Calculated properties

orthorhombic Cd$_2$SiO$_4$ (space group Fddd, #70); DD-r²SCANH; computed minimum direct energy gap: 4.583 eV